At the r2SCAN+rVV10 level, CF4 adsorbed on OH-terminated amorphous HfO2 (6.7 OH nm⁻²) (non-dissociative adsorption, θ = 0.84 nm⁻²) (remark: one small patch, and a learned potential made the glass) shows a shortest bond length between an F atom of the adsorbate and an Hf atom of the surface of 2.94 Å and a largest change in C–F bond distance upon adsorption of 0.008 Å.